Computed values

orthorhombic HfNF(001) surface in Pmmn | r2SCAN+D4 | ionization energy: 5.5 eV
trigonal ZnSe(0001) surface in P-3m1 | r2SCAN+rVV10 | ionization energy: 6.1 eV [experiment: ZnSe (F-43m): ionisation energy 6.82 eV (vacuum-cleaved surface)]
PtIrCl8 in C222, (001) surface | r2SCAN+rVV10 | ionization energy: 7.4 eV
tetragonal Li2CN2(101) surface in I4/mmm | r2SCAN+rVV10 | ionization energy: 4.7 eV
rhombohedral CaAlGeH(0001) surface in R-3m | r2SCAN+rVV10 | ionization energy: 3.1 eV
monoclinic CdW2S7(001) surface in C2 | r2SCAN+rVV10 | ionization energy: 6.7 eV
hexagonal BaCuSb(10-10) surface in P63/mmc | r2SCAN+rVV10 | ionization energy: 3.5 eV
rhombohedral BaZrO3(0001) surface in R-3 | r2SCAN+rVV10 | ionization energy: 2.9 eV
trigonal KNa3Th2P4(0001) surface in P-3m1 | r2SCAN+rVV10 | ionization energy: 1.8 eV
2H-GaS(0001) surface | r2SCAN+rVV10 | ionization energy: 6.2 eV [experiment: GaS (P63/mmc): ionisation energy 6.5 eV]
rhombohedral Cs2ZrB6O12(0001) surface in R-3 | r2SCAN+rVV10 | ionization energy: 5.9 eV
LiAsF6 in P42/m, (101) surface | r2SCAN+rVV10 | ionization energy: 10.9 eV
trigonal TlScSe2(0001) surface in P-3m1 | r2SCAN+rVV10 | ionization energy: 4.1 eV
cubic LiLaSn(110) surface in F-43m | DFT (PBE) | ionization energy: 3.4 eV
half-Heusler LaPdBi(100) surface | r2SCAN+rVV10 | ionization energy: 3.6 eV
orthorhombic Cs2PdPt2S4(001) surface in Fddd | r2SCAN+rVV10 | ionization energy: 3.4 eV
alpha-MgCl2(0001) surface in R-3m | r2SCAN+rVV10 | ionization energy: 8.6 eV
trigonal Mg2BeCl6(0001) surface in P-31m | r2SCAN+rVV10 | ionization energy: 8.4 eV
monoclinic Li2TiCl6(001) surface in C2/m | r2SCAN+rVV10 | ionization energy: 8.3 eV
monoclinic CsRbCu4O3(001) surface in C2/m | r2SCAN+rVV10 | ionization energy: 2.1 eV
LiPaO3 in Cmcm, (010) surface | r2SCAN+rVV10 | ionization energy: 5.0 eV
tetragonal CaO2(001) surface in I4/mmm | r2SCAN+rVV10 | ionization energy: 5.7 eV
rhombohedral MgSO4(10-14) surface in R-3c | DFT (r2SCAN) | ionization energy: 7.8 eV
Cd2SCl2 in P-3m1, (0001) surface | r2SCAN+rVV10 | ionization energy: 7.1 eV
monoclinic WOSe3(010) surface in C2/c | r2SCAN+rVV10 | ionization energy: 6.1 eV
monoclinic UB2O6(001) surface in C2/c | r2SCAN+rVV10 | ionization energy: 8.3 eV
AcSBr in Pnma, (100) surface | r2SCAN+rVV10 | ionization energy: 6.2 eV
monoclinic Zr3N3Br2Cl(001) surface in C2/m | r2SCAN+rVV10 | ionization energy: 6.6 eV
hexagonal Pr2O3(0001) surface | DFT (r2SCAN) (remark: 4f levels left out) | ionization energy: 6.0 eV
hexagonal Ba3AsN(10-10) surface in P63/mmc | r2SCAN+rVV10 | ionization energy: 2.9 eV
cotunnite-type TaON(001) surface | DFT (r2SCAN) | ionization energy: 6.7 eV
PbFCl-type ZrOS(001) surface | r2SCAN+D4 | ionization energy: 7.0 eV